Simulation summary

When a hydroxyl's O at interstitial H (charge -1; with two electrons trapped on metals) in a-InGaZnO$_4$ (cooling rate 3 K/ps) is calculated with r2SCAN ΔSCF (remark: a learned potential made the glass; some sites may ionize in a larger cell; some sites aren't minima in HSE06; most sites include a lasting rearrangement of the glass; most sites are probably less stable than at charge +1), the scatter (1σ) of the core-level O 1s binding-energy shift (over 33 sites) is 0.55 eV.